Simulation summary

crystal, symmetry, system, functional, remark, result
magnesium tantalate (MgTa2O6), "Pbcn, No. 60", valence-band holes, r²SCAN + spin-orbit coupling, "The holes are so heavy that they may hop rather than move in bands, which the calculation assumes", "S (300 K, doping 1e+18 cm⁻³) 720 μV K⁻¹; S (300 K, doping 1e+19 cm⁻³) 522 μV K⁻¹; S (300 K, doping 1e+20 cm⁻³) 329 μV K⁻¹; S (300 K, doping 1e+21 cm⁻³) 165 μV K⁻¹"
Hg2CdS3, "Cc, No. 9", conduction electrons, HSE06 + spin-orbit coupling, -, "S (300 K, doping 1e+18 cm⁻³) -202 μV K⁻¹; S (300 K, doping 1e+19 cm⁻³) -67 μV K⁻¹"